formula  symmetry  functional  states at the Fermi level [per eV per atom]
tetragonal Zr2CrPt9  P4/mmm  r²SCAN  0.68
orthorhombic Y11Ag4In9  Cmmm  r²SCAN  0.59
tetragonal NbMn4P2  P4_2/mnm  r²SCAN  0.56
rhombohedral BaCaAu4Bi2  R-3m  r2SCAN+rVV10  0.42